Crystal; System; Method; Remark; d_min(Y–X), X = any neighbouring atom [angstrom]
an extra Y atom in hydrogenated amorphous silicon carbonitride (SiCN:H) with 21% H; charge 0, mean over cells' lowest sites; r2SCAN; "this method missed its lab check; the glass is a bond-switching model; the guest binds to a flaw of the glass in some cells"; 2.17